Calculated properties

| Compound | Symmetry | Case | Functional | Remark | Surface energy γ [J/m^2] |
|---|---|---|---|---|---|
| TaWN2 | P3m1 | (11-20) surface, 4.5 Å film | SevenNet-l3i5 (machine-learned potential) | - | 1.08 |
| CsKO(110) surface | No. 216 | d_slab = 9.3 Å | PBE+D3(BJ) | doubtful: it includes the strain energy of another functional's geometry | 0.21 |
| hexagonal lutetium(III) oxide(0001) surface | - | d_slab = 17.3 Å | PBEsol | doubtful: it includes the strain energy of another functional's geometry | 0.92 |
| CdSb-type zinc monoarsenide(010) surface | - | d_slab = 11.0 Å | vdW-DF2 | doubtful: it includes the strain energy of another functional's geometry | 0.55 |